At the rev-vdW-DF2 level, Al(iPr-amd)I adsorbed on Al/Co-terminated CoAl(110) (iPr-amd: N,N'-diisopropylacetamidinate) (remark: a bond is so stretched that an adsorbate may be little more than its pieces; some starts fell apart, so it may be short-lived) shows a longest Al-N bond length in the adsorbate of 1.94 Å and a longest C-N bond length in the adsorbate of 1.46 Å.